CoSi2 (space group Fm-3m), cleavage through a sheet of Ta on Co sites in the (111) plane, fluorite-type structure, 2.05 Ta per nm² or 1 per 4 primitive cells of the plane, neutral cell, cut between atomic planes 1.53 Å apart, with Si outermost on both sides | PBEsol on rescaled r2SCAN geometries (remark: not checked against measurements) | change in relaxed work of separation per Ta atom (bulk-to-surface segregation energy, negative if embrittling): -1.05 eV | relative change in relaxed work of separation with respect to the pure crystal: -10.0 % | Griffith work of fracture after relaxation (both fracture surfaces together): 3.08 J/m²
cobalt metal (space group P63/mmc), cleavage fracture on a (0001) plane decorated with Ta_Co substitutional defects, tantalum sheet concentration 4.78/nm², equivalent to 1 in every 4 primitive planar cells, neutral supercell, split at an interlayer distance of 1.98 Å | DFT (PBEsol) (remark: this method missed its lab check) | change in relaxed work of separation per Ta atom (bulk-to-surface segregation energy, negative if embrittling): -0.04 eV | relative change in relaxed work of separation with respect to the pure crystal: -0.6 %